First-principles data

r2SCAN meta-GGA gives Co substitution for Si at the (131) TB of C54 TiSi₂ (areal solute density 1/0.73 nm⁻², indices referred to a cell with a < b < c) (remark: not checked against measurements) a Rice-Wang change in the work of separation per solute atom (negative if embrittling) (solute at its most stable site on either fracture surface) of 0.30 eV, a change in the work of separation per area (solute at its most stable site on either fracture surface) of 0.07 J/m² and a free-surface segregation energy from a substitutional site in bulk TiSi2 (negative if bound) (solute at its most stable site on either fracture surface) of -0.92 eV. r2SCAN meta-GGA predicts that Co substituting for Ru at the coincidence interface of RuAl(110) with Si-terminated 3C-SiC(111) (area per solute 1.64 nm², supercell with 13:20 surface cells, rotation angle 16.1°, in-plane strains in SiC of 0.8% and -1.3%) (remark: this method missed its lab check; an idealized interface, with no sites tried inside the SiC) has a Rice-Wang change in the work of separation per solute atom (negative if embrittling) (solute on the RuAl fracture surface) of 0.06 eV and a change in the work of separation per area (solute on the RuAl fracture surface) of 0.01 J/m². DFT (PBEsol) predicts that Cu substituting for Si at the Σ3 (111)[1-10] symmetric tilt boundary in fluorite NiSi₂ (solute coverage of one atom per 0.88 nm²) (remark: not checked against measurements) has a Rice-Wang change in the work of separation per solute atom (negative if embrittling) (solute at its most stable site on either fracture surface) of -1.19 eV. DFT (PBEsol) gives Al substituting for Co at the coincidence interface of B20 CoSi(001) with N-terminated TiN(111) (one solute atom per 1.15 nm², matched at 6:15 surface cells, rotated by 0°, TiN strained by 1.5% and -2.4%) (remark: the same calculation in r2SCAN missed its lab check; an idealized interface, with no sites tried inside the TiN; the interface was relaxed in a higher electronic state) a Rice-Wang change in the work of separation per solute atom (negative if embrittling) (solute on the CoSi fracture surface) of 0.60 eV.